[HSE06+D3] AgHgITe [No. 51]: calculated E_g (direct) = 2.36 eV, calculated band gap in the presence of spin-orbit coupling = 2.04 eV, D_calc = 7.21 g cm⁻³, energy relative to the most stable decomposition products = 34 meV per atom
[r²SCAN] Al17Co21PdTe2 [No. 107]: total magnetic moment per atom = 0.15 μB per atom
[r²SCAN] Au2C2Ir2Ti3 [No. 164]: total magnetic moment per atom = 0.00 μB per atom
[PET-MAD, on structures that it relaxed and DFT didn't] (110)-oriented Bi2CuSr7 surface [No. 36] (remark: on (110), next to Sr): MLIP activation barrier E_a for dissociation of adsorbed N2 at MLIP-optimized geometries = 0.97 eV, N2 dissociation TS energy from a machine-learning potential on structures it optimized = -1.15 eV, MLIP energy of adjacent coadsorbed N2 fragments (MLIP-relaxed structures) = -2.98 eV
[r²SCAN] Co2Cs3N4Nb [No. 2]: volume per atom = 23.1 A^3/atom
[HSE06 with spin-orbit coupling where it matters, over all directions] AlGa2O6Rh [No. 11], carriers: electrons: CBM effective mass = 1.02 mₑ
[r²SCAN] (111)-oriented InNdNi4 surface [No. 216], no spin: surface formation energy = 1.58 J m-2
[r²SCAN] Be24Hf6O42Pb5Sr [No. 157]: formation energy per atom = -2.93 eV/atom
[r²SCAN] Nb2Ta7Te [No. 14]: volume per atom = 20.4 A^3/atom
[r²SCAN+rVV10] Mn4S5Sr [No. 166]: D_calc = 4.11 g cm⁻³, energy relative to the most stable decomposition products = 76 meV per atom, cohesive energy of the solid = 4.42 eV/atom
[r²SCAN] sulvanite Cu3NbTe4 [No. 215]: bulk modulus K = 34 GPa
[r²SCAN] Mo4NiPt3 [Pmmn], (122) surface: surface formation energy = 2.67 J m-2
[r²SCAN+D4] Hf2Te3 [No. 156]: total magnetic moment per atom = 0.04 μB per atom
[r²SCAN] Be10S13Zn3 [No. 173]: interband spacing to the next-higher band at the electron band edge = 0.06 eV, closest approach in energy of the top valence band to the next lower band around the VBM = 0.00 eV, effective hole mass m_h* along the direction of smallest mass = 0.94 mₑ, effective hole mass m_h* along the direction of largest mass = 1.50 mₑ, magnitude of the exchange splitting of the valence band edge = 0.00 eV, splitting between the top two valence bands at the VBM = 0.00 eV
[r²SCAN] Ge5InPt3 [No. 44]: modulus of rigidity (G) = 27 GPa, E = 75 GPa
[r²SCAN] Fe4GaSb [No. 156]: formation energy per atom = 0.13 eV/atom